CaRu$_{2}$Si$_{2}$Sr (P4mm, No. 99) / optB88-vdW / density of electronic states g(E) within roughly 0.4 eV on either side of the Fermi level: 0.435 states/eV per atom
NbB4 (C2/m) / PBEsol (remark: doubtful: it relaxed to a cell whose proportions differ from the given one's by over 8%) / density of electronic states g(E) within roughly 0.4 eV on either side of the Fermi level: 0.280 states/eV per atom / frequency of the highest optical mode at Γ in the computed cell: 815.5 cm-1
Ba$_{3}$Hf$_{3}$P$_{4}$Sb$_{2}$ (P-1, No. 2) / r2SCAN+SOC / density of electronic states g(E) within roughly 0.4 eV on either side of the Fermi level: 0.204 states/eV per atom
Ca3YLu2Rh6 (Cmmm) / BEEF-vdW / density of electronic states g(E) within roughly 0.4 eV on either side of the Fermi level: 0.381 states/eV per atom
B2 ScRu (Pm-3m) / PBEsol / density of electronic states g(E) within roughly 0.4 eV on either side of the Fermi level: 0.918 states/eV per atom / frequency of the highest optical mode at Γ in the computed cell: 263.7 cm-1
Ba$_{6}$Cd$_{2}$In$_{3}$Na (Immm, No. 71) / N12 / density of electronic states g(E) within roughly 0.4 eV on either side of the Fermi level: 0.829 states/eV per atom
Ga$_{3}$LaPt (Fmm2, No. 42) / LDA / density of electronic states g(E) within roughly 0.4 eV on either side of the Fermi level: 0.454 states/eV per atom
AsBi$_{2}$Sb$_{5}$Ti$_{4}$ (Amm2, No. 38), +2.4% biaxial strain in the (010) plane, other dimensions held / r2SCAN+D3(BJ)-ATM / density of electronic states g(E) within roughly 0.4 eV on either side of the Fermi level: 0.415 states/eV per atom / E(ε) − E(0): 16.23 meV per atom / avg. in-plane stress (+ = tension): 4.839 GPa